Calculated properties

Compound, Symmetry, Functional, Permittivity at 633 nm (ε1), Permittivity at 633 nm (ε2)
Hf₂TaPt₉, P4/mmm, DFT-r2SCAN, 17, 29
Cr2RhIr, Cmmm, DFT-r2SCAN, -7.0, 25
Ca₂AuZn₆, P-3m1, DFT-r2SCAN, -21, 16
NbV₂Al, P4/mmm, DFT-r2SCAN, 8.6, 29
CaRhGeSi₂, I4mm, DFT-r2SCAN, -7.2, 14
ZrPdGa₂, Pnma, DFT-r2SCAN, 7.7, 31
InSn2Te4, I-42d, r²SCAN+rVV10, 5.6, 15
La₅Se₆, C2/m, r²SCAN+rVV10, 3.2, 1.8